{"formula": "KNb0.25Ta0.75O3/PbTi0.5Zr0.5O3 heterojunction, pseudomorphic on NdScO3(001)", "xc": "a dielectric-dependent hybrid + SOC", "remark": "this method failed a lab check: barrier for electrons", "conduction-band offset (PbTi0.5Zr0.5O3 minus KNb0.25Ta0.75O3) [eV]": 0.611}
{"formula": "Zn0.3125Mg0.6875Te/CdS0.25Te0.75 on CdTe(001)", "xc": "HSE06 + SOC", "conduction-band offset (CdS0.25Te0.75 minus Zn0.3125Mg0.6875Te) [eV]": -0.988, "valence-band offset (Zn0.3125Mg0.6875Te minus CdS0.25Te0.75) [eV]": -0.338, "calculated band gap of Zn0.3125Mg0.6875Te [eV]": 2.386, "calculated band gap of CdS0.25Te0.75 [eV]": 1.060}
{"formula": "Cd0.8125Hg0.1875S/Mg0.8125Cd0.1875Se heterojunction, pseudomorphic on InP(001)", "xc": "HSE06 + SOC", "conduction-band offset (Mg0.8125Cd0.1875Se minus Cd0.8125Hg0.1875S) [eV]": 1.138, "valence-band offset (Cd0.8125Hg0.1875S minus Mg0.8125Cd0.1875Se) [eV]": 0.147, "calculated band gap of Cd0.8125Hg0.1875S [eV]": 1.727, "calculated band gap of Mg0.8125Cd0.1875Se [eV]": 3.011}
{"formula": "InP/In0.25Al0.375Ga0.375As heterojunction, pseudomorphic on InP(001)", "xc": "HSE06 + SOC", "conduction-band offset (In0.25Al0.375Ga0.375As minus InP) [eV]": 0.153, "valence-band offset (InP minus In0.25Al0.375Ga0.375As) [eV]": -0.352, "calculated band gap of InP [eV]": 1.384, "calculated band gap of In0.25Al0.375Ga0.375As [eV]": 1.185}
{"formula": "Al0.5625In0.4375As/InP heterojunction, pseudomorphic on InP(110)", "xc": "HSE06 + SOC", "conduction-band offset (InP minus Al0.5625In0.4375As) [eV]": -0.287, "valence-band offset (Al0.5625In0.4375As minus InP) [eV]": 0.174, "calculated band gap of Al0.5625In0.4375As [eV]": 1.497, "calculated band gap of InP [eV]": 1.384}
{"formula": "AlAs0.375P0.625/AlAs0.9375P0.0625 on GaAs0.375P0.625(001)", "xc": "HSE06 + SOC", "conduction-band offset (AlAs0.9375P0.0625 minus AlAs0.375P0.625) [eV]": 0.077, "valence-band offset (AlAs0.375P0.625 minus AlAs0.9375P0.0625) [eV]": -0.347, "calculated band gap of AlAs0.375P0.625 [eV]": 2.043, "calculated band gap of AlAs0.9375P0.0625 [eV]": 1.773}
{"formula": "BaSnO3/KTaO3 on PrScO3(001)", "xc": "a dielectric-dependent hybrid + SOC", "remark": "this method failed a lab check: barrier for electrons", "conduction-band offset (KTaO3 minus BaSnO3) [eV]": 0.549}
{"formula": "Pb0.5Sr0.5HfO3/PbZrO3 heterojunction, pseudomorphic on PbZrO3(001)", "xc": "a dielectric-dependent hybrid + SOC", "remark": "this method failed a lab check: barrier for electrons", "conduction-band offset (PbZrO3 minus Pb0.5Sr0.5HfO3) [eV]": -0.793}
{"formula": "BiLu0.25Sc0.75O3/PbSnO3 heterojunction, pseudomorphic on BiLu0.25Sc0.75O3(001)", "xc": "a dielectric-dependent hybrid + SOC", "remark": "this method failed a lab check: barrier for electrons", "conduction-band offset (PbSnO3 minus BiLu0.25Sc0.75O3) [eV]": -0.590}
{"formula": "Hg0.4375Zn0.5625Se/MgS0.25Se0.75 on InP(110)", "xc": "HSE06 + SOC", "conduction-band offset (MgS0.25Se0.75 minus Hg0.4375Zn0.5625Se) [eV]": 1.468, "valence-band offset (Hg0.4375Zn0.5625Se minus MgS0.25Se0.75) [eV]": 1.165, "calculated band gap of Hg0.4375Zn0.5625Se [eV]": 0.981, "calculated band gap of MgS0.25Se0.75 [eV]": 3.614}
{"formula": "GaAs0.625P0.125Sb0.25/Al0.125Ga0.875P0.5Sb0.5 heterojunction, pseudomorphic on GaAs(110)", "xc": "HSE06 + SOC", "conduction-band offset (Al0.125Ga0.875P0.5Sb0.5 minus GaAs0.625P0.125Sb0.25) [eV]": -0.056, "valence-band offset (GaAs0.625P0.125Sb0.25 minus Al0.125Ga0.875P0.5Sb0.5) [eV]": 0.012, "calculated band gap of GaAs0.625P0.125Sb0.25 [eV]": 1.091, "calculated band gap of Al0.125Ga0.875P0.5Sb0.5 [eV]": 1.047}
{"formula": "Al0.25Ga0.75As0.75P0.25/ZnS0.5625Se0.1875Te0.25 heterojunction, pseudomorphic on GaAs(110)", "xc": "HSE06 + SOC", "remark": "this method failed a lab check: barrier for electrons", "conduction-band offset (ZnS0.5625Se0.1875Te0.25 minus Al0.25Ga0.75As0.75P0.25) [eV]": -0.148}
{"formula": "PbSnO3/BiLuO3 heterojunction, pseudomorphic on BiLuO3(001)", "xc": "a dielectric-dependent hybrid + SOC", "remark": "this method failed a lab check: barrier for electrons", "conduction-band offset (BiLuO3 minus PbSnO3) [eV]": 0.986}
{"formula": "Ge/Si0.5625Ge0.4375 on Ge(110)", "xc": "HSE06 + SOC", "conduction-band offset (Si0.5625Ge0.4375 minus Ge) [eV]": -0.186, "valence-band offset (Ge minus Si0.5625Ge0.4375) [eV]": 0.345, "calculated band gap of Ge [eV]": 0.716, "calculated band gap of Si0.5625Ge0.4375 [eV]": 0.875}
{"formula": "Cd0.0625Zn0.9375Se/ZnTe0.1875Se0.8125 heterojunction, pseudomorphic on GaAs(001)", "xc": "HSE06 + SOC", "conduction-band offset (ZnTe0.1875Se0.8125 minus Cd0.0625Zn0.9375Se) [eV]": 0.123, "valence-band offset (Cd0.0625Zn0.9375Se minus ZnTe0.1875Se0.8125) [eV]": -0.347, "calculated band gap of Cd0.0625Zn0.9375Se [eV]": 2.230, "calculated band gap of ZnTe0.1875Se0.8125 [eV]": 2.006}
{"formula": "Al0.5Ga0.5P/Al0.5625Ga0.4375As0.3125P0.6875 on GaP(001)", "xc": "HSE06 + SOC", "conduction-band offset (Al0.5625Ga0.4375As0.3125P0.6875 minus Al0.5Ga0.5P) [eV]": -0.028, "valence-band offset (Al0.5Ga0.5P minus Al0.5625Ga0.4375As0.3125P0.6875) [eV]": -0.239, "calculated band gap of Al0.5Ga0.5P [eV]": 2.213, "calculated band gap of Al0.5625Ga0.4375As0.3125P0.6875 [eV]": 1.946}